SrCaSbI (R3m) | HSE06 | formation energy -1.5 eV/atom